cubic ordered Ga0.75Al0.25P (P-43m, No. 215), substitutional W impurity at the Al site (W_Al), atomically ordered alloy; DD-RSH-CAM; highest stable charge q 1 e; lowest thermodynamically stable charge state -1 e
tetragonal ordered In0.5Al0.5P (P-4m2, No. 115), substitutional As impurity at the Al site (As_Al); DD-RSH-CAM; highest stable charge q 2 e; lowest thermodynamically stable charge state -1 e